{"compound": "C", "space_group": "Fd-3m", "system": "Mg on C's site next to N on C's site, charge 0, spin 1/2, about Cs symmetry, nucleus: C with 4 C at 1.52 to 1.55 Å, 2.3 Å from the atom with the most spin, mean of 2 alike", "method": "HSE06", "A_iso(¹³C) [MHz]": 30.2, "dipolar part of the ¹³C hyperfine interaction, (A∥ − A_iso)/2 [MHz]": 5.49, "N↑ − N↓ in the atom's Voronoi cell [electrons]": 0.041, "s-projected spin magnetization within the atom's PAW sphere [electrons]": 0.005, "integrated p spin density inside the atomic PAW sphere [electrons]": 0.026}
{"compound": "3C-SiC", "space_group": "F-43m", "system": "Rh on Si's site, 3C polytype, charge -1, spin 1, about Cs symmetry, nucleus: C with 3 Si at 1.84 to 1.87 Å and 1 Rh at 2.02 Å, 2.02 Å from the atom with the most spin, mean of 2 alike", "method": "r²SCAN on HSE06 geometries", "remark": "the ground state is unsure; in a test radical the isotropic part was over 25% off the all-electron value", "A_iso(¹³C) [MHz]": 4.32, "dipolar part of the ¹³C hyperfine interaction, (A∥ − A_iso)/2 [MHz]": 4.49}